Calculated properties

crystal	symmetry	functional	remark	net magnetic moment [μB per atom]
scandium rhodium boride (ScRh3B)	P4/m, No. 83	r²SCAN	the magnetic order is undecided	0.2
K8Li8Cd3S11	I-4m2	r2SCAN+rVV10	-	0.0